Computed values

r2SCAN predicts that Sr$_{2}$Au$_{2}$In (C2/c, #15) has a shear modulus G of 17.5 GPa, an E-modulus of 46.6 GPa, a Poisson's ratio (μ) of 0.34, a ρ$_{calc}$ of 8.23 g/cc, a modulus of hydrostatic compression of 45.9 GPa and a universal anisotropic index of 0.45. r²SCAN+rVV10 gives Sr$_{2}$BiGeS$_{5}$ (Cmc2$_{1}$, #36) a shear modulus G of 25.3 GPa, an E-modulus of 64.5 GPa, a Poisson's ratio (μ) of 0.28, a ρ$_{calc}$ of 4.63 g/cc, a modulus of hydrostatic compression of 45.9 GPa and a universal anisotropic index of 0.74. r2SCAN predicts that Mg$_{2}$Pd$_{3}$In$_{2}$ (R$\bar{3}$m, #166) has a shear modulus G of 40.3 GPa, an E-modulus of 106 GPa, a Poisson's ratio (μ) of 0.32, a ρ$_{calc}$ of 7.66 g/cc, a modulus of hydrostatic compression of 94.1 GPa and a universal anisotropic index of 0.09. r2SCAN predicts that Y$_{4}$PtAu$_{3}$ (Pmm2, #25) has a shear modulus G of 25.2 GPa, an E-modulus of 69.3 GPa, a Poisson's ratio (μ) of 0.38, a ρ$_{calc}$ of 10.1 g/cc, a modulus of hydrostatic compression of 93.0 GPa and a universal anisotropic index of 1.8. r²SCAN+rVV10 predicts that Mo2Sb2O11 (R-3m) has a shear modulus G of 31.0 GPa, an E-modulus of 78.3 GPa, a Poisson's ratio (μ) of 0.26, a ρ$_{calc}$ of 4.52 g/cc, a modulus of hydrostatic compression of 37.8 GPa and a universal anisotropic index of 2.3. r²SCAN+U predicts that Sr$_{2}$MnScO$_{6}$ (Fm$\bar{3}$m, #225) has a shear modulus G of 95.2 GPa, an E-modulus of 239 GPa, a Poisson's ratio (μ) of 0.26, a ρ$_{calc}$ of 5.04 g/cc, a modulus of hydrostatic compression of 163 GPa and a universal anisotropic index of 0.20. r2SCAN predicts that CsCl-type LuRh has a shear modulus G of 56.0 GPa, an E-modulus of 148 GPa, a Poisson's ratio (μ) of 0.32, a ρ$_{calc}$ of 12.5 g/cc, a modulus of hydrostatic compression of 135 GPa and a universal anisotropic index of 0.02. r2SCAN gives AM-1 (Na$_{2}$TiSi$_{4}$O$_{11}$·2H$_{2}$O) a shear modulus G of 27.8 GPa, an E-modulus of 70.7 GPa, a Poisson's ratio (μ) of 0.27, a ρ$_{calc}$ of 2.41 g/cc, a modulus of hydrostatic compression of 48.0 GPa and a universal anisotropic index of 1.0.